{"compound": "clean Mo(110) surface versus an a-SiO2 surface with 4.1 OH groups per nm²", "system": "initial uptake of Mo(CO)6 after the inhibitor C6H6 (100 Pa; a layer with a one-molecule gap in each cell wherever it stays), precursor partial pressure 10 Pa", "method": "transition-state theory on rev-vdW-DF2//r²SCAN+rVV10 (no better than guessing on published processes)", "remark": "this method missed its lab check on sticking probabilities; first steps on ideal surfaces, not a film's selectivity; one patch of a glass that a learned potential made; the slab has a lower form; this approach missed its lab check on selectivity; uptake on Mo(110) may be too high", "log10 of the Mo(110)/SiO2 uptake rate ratio at 150 °C": 11.6, "log10 of the Mo(110)/SiO2 uptake rate ratio at 250 °C": 10.3, "log10 of the Mo(110)/SiO2 uptake rate ratio at 350 °C": 9.3}